Computed values

LAK on r2SCAN geometries predicts that an O atom (bonded to 4 Ga; 3.54 Å from the defect) at interstitial H (charge +1; as a hydroxyl; nearest metals Ga at 2.4 Å, Ga at 2.6 Å, Ga at 2.6 Å, Ga at 3.1 Å and Ga at 3.4 Å) in a-Ga2O3 (remark: such values missed their lab check; a learned potential made the glass; includes a lasting rearrangement of the glass) has a quadrupole coupling C_Q of ¹⁷O of -1.62 MHz.
optB88-vdW//PBE0-D3(BJ) predicts that the gas-phase reaction CH3C(CH2)CH3 → CH3C(CH2)CH2 + H has a reaction enthalpy at 298 K of 360.2 kJ/mol.
transition-state theory on r2SCAN+rVV10 gives the etch step (*C)SiH3 + H(g) → *C• + SiH4(g) (H• breaking the last Si-C back bond, from the Si side; once the site has reacted with 2 H2) on 4H-SiC(0001), with one H on each top Si atom (0.98 nm² cell) (remark: this method missed its lab check on barriers; a lower path may exist; on the hexagonally stacked one of this polytype's two terraces; other bonds change too; semilocal DFT tends to lower or remove radicals' barriers) a log10 of the rate of crossing the barrier in s⁻¹ (from the gas at 1 Torr, per free site, 25 °C) of 4.9, a log10 of the rate of crossing the barrier in s⁻¹ (from the gas at 1 Torr, per free site, 250 °C) of 5.2 and a log10 of the rate of crossing the barrier in s⁻¹ (from the gas at 1 Torr, per free site, 600 °C) of 5.3.
PBE0-D3(BJ)/SMD//B3LYP-D4 with no outer waters predicts that the aqueous conversion of [Ti(C9H6NO)(OH)3(H2O)] (distorted octahedral, singlet, ligand bound by 1 phenolic O and 1 ring N) to [Ti(C9H6NO)(OH)3] (trigonal bipyramidal, singlet, ligand bound by 1 phenolic O and 1 ring N) (balanced by liquid water; ligand, in any protonation state: 8-hydroxyquinolinate) (remark: not checked against measurements) has a standard Gibbs energy change at 25 °C of -3.4 kJ/mol.
transition-state theory with Eckart tunneling on r2SCAN-D4//ωB97X-D3(BJ) predicts that the gas-phase protolysis WH2Cp2 + HCOOH → WH(HCOO)Cp2 + H2 (remark: the same calculation in ωB97M-V missed its lab check on rates) has a log10 of the rate constant in cm³ molecule⁻¹ s⁻¹ (100 °C, high-pressure limit) of -33.5, a log10 of the rate constant in cm³ molecule⁻¹ s⁻¹ (200 °C, high-pressure limit) of -29.3, a log10 of the rate constant in cm³ molecule⁻¹ s⁻¹ (300 °C, high-pressure limit) of -26.6 and a log10 of the rate constant in cm³ molecule⁻¹ s⁻¹ (400 °C, high-pressure limit) of -24.6.
RPBE predicts that the Si adatom on Si-terminated W5Si3-type W5Si3(110) (surface reconstructed within the as-cleaved cell, lowest-energy structure found) (remark: the same calculation in r2SCAN missed its lab check on pure metals' adatoms) has a migration barrier (along [001]) of 0.62 eV, an activation energy of diffusion, formation plus migration (along [001], stoichiometric crystal at 300 °C) of 1.47 eV, a migration barrier (across [001]) of 0.83 eV and an activation energy of diffusion, formation plus migration (across [001], stoichiometric crystal at 300 °C) of 1.69 eV.
GGA-PBEsol gives rutile TiO2 with 2 Al for Ti and 2 Sb for Ti in 8 formula units (lowest arrangement found, stress-free, space group Cmmm, the ideal rutile cell's axes a ≤ b) (remark: the same calculation in r2SCAN+rVV10 missed its lab check; undoped rutile TiO2 comes out much too soft) a soft-mode frequency along a of 197 cm-1, a soft-mode frequency along b of 197 cm-1, a soft-mode frequency along c of 118 cm-1, a soft-mode share of the ionic permittivity along a of 0.16, a soft-mode share of the ionic permittivity along b of 0.16 and a soft-mode share of the ionic permittivity along c of 0.77.
r²SCAN gives interstitial O in amorphous In-Zn oxide (In:Zn = 1:2) (at a site where it rests at charge 0 as a peroxide ion, with O bonded to Zn at 1.97 Å, Zn at 2.08 Å, and O bonded to In at 2.13 Å, In at 2.23 Å, Zn at 2.42 Å) (remark: a learned potential made the glass; not checked against measurements, and a related check on crystals missed; one site in one model) a transition level above valence band (0/-2) of 0.70 eV.
r2SCAN+rVV10 on rev-vdW-DF2 geometries predicts that an ordered monolayer of the carboxylic acid C7H6O2 (R-COOH → RCOO* + H*, R = phenyl, H* on a surface anion) on bare monoclinic ZrO2(-111) (4.51 molecules per nm², 2 per cell) (remark: this kind of calculation missed its lab check; such changes were mostly too negative) has a change in work function on coating (the step in the vacuum level, with no band bending) of -1.82 eV.
PBE0-D3(BJ)//ωB97X-D3(BJ) gives the I⁻ + MoO2Cl⁺ ion-pair channel of gas-phase MoO2ClI under electron impact (remark: not checked against measurements) a thermochemical threshold energy at 0 K of 9.28 eV.
ωB97M-V//ωB97X-D3(BJ) predicts that the gas-phase dissociation Zn(OH)(hfac) → Zn(hfac) + OH (hfac: hexafluoroacetylacetonato) (remark: not checked against measurements) has a bond dissociation energy at 0 K of 4.10 eV.
r²SCAN predicts that Y,Ta-codoped polar orthorhombic HfO2 (Pca2₁) with 12.5% Y and 12.5% Ta on the cation sites (mechanically free, single Hf24Y4Ta4O64 SQS, monodomain, long axis as 1, polarization as 3, sign of P taken from the fluorite reference) (remark: not checked against measurements) has an elastic constant C11 of 337 GPa, an elastic constant C22 of 392 GPa, an elastic constant C33 of 382 GPa, an elastic constant C23 of 127 GPa, an elastic constant C13 of 97 GPa and an elastic constant C12 of 130 GPa.
HSE06 predicts that substitutional Ni (Ni_Si) in diamond cubic silicon (No. 227) (charge -1, spin 1/2, about Cs symmetry, nucleus: Ni with 4 Si at 2.23 to 2.27 Å, part of the defect and with the most spin) (remark: transition-metal guests' couplings missed their lab check; not the lowest state that a search found; the ground state is unsure; the orbital term is left out, and may be large) has an axial ⁶¹Ni hyperfine coupling b (A∥ = a + 2b) of 35.1 MHz.
ωB97M-V//ωB97X-D3(BJ) gives the gas-phase dissociative electron attachment e⁻ + SnCl3(OSiMe3) → SnCl3 + OSiMe3⁻ (remark: not checked against measurements) a thermochemical threshold energy at 0 K of 0.98 eV.
harmonic transition-state theory on optB88-vdW//rev-vdW-DF2 predicts that CHOH(ads) → HCO(ads) + H(ads) on the Co(0001) surface (remark: the same calculation in rev-vdW-DF2 missed its lab check on barriers) has a log10 of the forward rate constant in s⁻¹ (200 °C) of 7.0, a log10 of the forward rate constant in s⁻¹ (300 °C) of 8.1, a log10 of the forward rate constant in s⁻¹ (400 °C) of 8.9 and a log10 of the backward rate constant in s⁻¹ (300 °C, per site at unit coverages) of 3.1.
DLPNO-CCSD(T)/CBS//B3LYP-D4 plus ωB97M-V/SMD solvation predicts that H3PO4(aq) + Ge(OH)3(SGeH3)(aq) → P(O)(OH)2(OGe(OH)3)(aq) + SH(GeH3)(aq) (undissociated species, c = 1 mol/L, pure H2O as implicit solvent only) (remark: checked against only a few measurements) has a Gibbs energy of reaction at 25 °C of 9.7 kJ/mol.
B2GP-PLYP-D3(BJ)//ωB97X-D3(BJ) gives the gas-phase dissociative ionization e⁻ + AlH2(iPr) → AlH(iPr)⁺ + H + 2 e⁻ (remark: not checked against measurements) a thermochemical threshold energy at 0 K of 9.87 eV.
PBE0-D3(BJ)//ωB97X-D3(BJ) predicts that F atom elimination upon electron attachment to isolated SiF4(NH3) yielding SiF3(NH3)⁻ as fragments held weakly together (remark: not checked against measurements) has a thermochemical threshold energy at 0 K of 4.52 eV.
LDA predicts that perovskite-phase SrZrO3 (film orientation: (110), biaxial strain: 0%, SG: P-1, axes: pseudocubic, a ≤ b) (remark: the same calculation in r2SCAN+rVV10 missed its lab check; r2SCAN+rVV10 missed a lab check of how strain shifts anatase's soft mode) has a soft-mode frequency along a of 117 cm-1, a soft-mode frequency along b of 153 cm-1, a soft-mode frequency along c of 153 cm-1, a soft-mode share of the ionic permittivity along a of 0.36, a soft-mode share of the ionic permittivity along b of 0.15 and a soft-mode share of the ionic permittivity along c of 0.14.
HSE06 on r2SCAN geometries predicts that an In atom (bonded to 5 O at 2.04 to 2.24 Å) (the lower in coupling of 2 such) in melt-quenched amorphous InGaZnO4 (quench rate 270 K/ps) (quenched structure 3, no defects) (remark: such values missed their lab check, which had only other elements; a learned potential made the glass) has a quadrupole coupling C_Q of ¹¹⁵In of -247 MHz.
harmonic transition-state theory on RPBE//rev-vdW-DF2 gives the reaction CO2* → CO* + O* on Si-terminated TaSi2(10-12) (remark: the surface itself rearranges) a log10 of the backward rate constant in s⁻¹ (300 °C, per site at unit coverages) of -3.5.
scalar-relativistic PBE0 gives an isolated neutral Y–Os atom pair (lowest electronic state found, classical scattering, repulsive part of the potential, vs. center-of-mass energy) (remark: not checked against measurements) a momentum-transfer cross section (at 100 eV) of 4.77 Å², a momentum-transfer cross section (at 300 eV) of 3.23 Å², a momentum-transfer cross section (at 1000 eV) of 1.90 Å² and a momentum-transfer cross section (at 3000 eV) of 1.06 Å².
r2SCAN+rVV10 gives polar orthorhombic (Pca21) ZrO2 with La on 6.25% of the cation sites, Ge on 3.12% of the cation sites and compensating vacancies on 1.56% of the O sites (stress-free, one quasi-random Zr29La2GeO63 cell) (remark: not checked against measurements) a lattice constant a of 5.283 Å, a lattice constant b of 5.104 Å and a lattice constant c of 5.133 Å.
HSE06-D3(BJ) on r2SCAN+rVV10 geometries gives a parallel-stacked BN bilayer with the top-layer anions directly above the bottom-layer cations (site order: bottom to top, uppercase = anion) (remark: not checked against measurements) an electrostatic potential step (vacuum above minus below) of 109.2 mV.
r2SCAN+rVV10 gives a 3-layer stack of MoSi2N4 in AbBcBbA BaAcAaB AbBcBbA stacking (site order: bottom to top, uppercase = anion) (remark: not checked against measurements) a valence band maximum relative to the vacuum above (at Γ) of -5.392 eV, a share of the valence band maximum on layer 1 from the bottom of 22 %, a share of the valence band maximum on layer 2 from the bottom of 56 %, a share of the valence band maximum on layer 3 from the bottom of 22 %, a conduction band minimum relative to the vacuum above (at K) of -3.561 eV and a share of the conduction band minimum on layer 1 from the bottom of 33 %.
GGA-PBEsol gives the 180-degree domain wall lying in the (110) plane of tetragonal BaTiO3 (at -1.5% biaxial strain perpendicular to the polar axis) (remark: not checked against measurements) a wall energy of 21.5 mJ/m², a barrier for the whole wall to move one step of 45.2 mJ/m² and a change in polarization across the wall of 86.8 μC/cm².
DD-PBE0 on HSE06 geometries gives Al on the Zn site paired with a Zn monovacancy (Al_Zn–V_Zn) in wurtzite zinc oxide (No. 186) (charge +1, spin 1, about Cs symmetry, nucleus: O with 4 Zn at 1.95 to 1.99 Å, 3.02 Å from the atom with the most spin, mean of 2 alike) an isotropic ¹⁷O hyperfine coupling a of -2.12 MHz, an axial ¹⁷O hyperfine coupling b (A∥ = a + 2b) of -3.31 MHz, a quadrupole coupling eQVzz/h of ¹⁷O of -0.73 MHz and a net spin on the atom (in its Voronoi cell) of 0.036 electrons.
PBEsol ΔSCF on r2SCAN+rVV10 geometries gives an F atom (bonded to W, and to Hf of the surface; one of 3 alike) of intact adsorbed WF6 on hydroxylated m-HfO2(-111) with terminal and bridging OH coverages of 2.3 and 2.3 nm⁻² (θ = 0.76 nm⁻²) (remark: not checked against measurements) a core-level F 1s binding-energy shift (relative to F bonded to W in gaseous WF6) of -3.31 eV.
DD-PBE0 predicts that O vacancy in amorphous In–Ga–O with a cation ratio In:Ga of 3:1 (180-atom cell, configuration 6) (remark: a learned potential made the glass; not checked against measurements; corrected for the glass's own relaxation) has a long-range migration barrier from the deepest site (charge +2) of 1.30 eV.
GGA-PBEsol predicts that Cl on the Ni site (Cl_Ni) in dinickel silicide (Ni2Si) (No. 62) (Ni 4c site with nearest-neighbor Si at 2.29 Å) (remark: not checked against measurements) has a formation energy relative to that of Cl's most stable site (extreme Ni-rich limit, where a native defect costs no energy) of 2.62 eV, a formation energy relative to that of Cl's most stable site (extreme Si-rich limit, where a native defect costs no energy) of 0.07 eV and a formation energy relative to that of Cl's most stable site (chemical potentials midway between their two extremes) of 0.98 eV.
ωB97M-V//ωB97X-D3(BJ) predicts that the gas-phase ion-pair formation e⁻ + GeCl2(NEt2) → GeCl(NEt2)⁺ + Cl⁻ + e⁻ (remark: not checked against measurements) has a thermochemical threshold energy at 0 K of 6.48 eV.
LAK + Boltzmann transport with a constant mean free path predicts that LaPdSb2 (No. 129) (cell and coordinates from the r²SCAN meta-GGA) (remark: the same calculation in r2SCAN missed its lab check; without dispersion, so weakly bound layers or chains may lie too far apart; the mean Hall coefficient's sign depends on the scattering that is assumed; so anisotropic that a polycrystal's value can lie far from the mean) has an apparent carrier density from the size of the mean Hall coefficient at 295 K of 1.23 ×10²² cm⁻³ and a Hall mobility at 295 K per nm of mean free path of 2.74 cm²/(V s).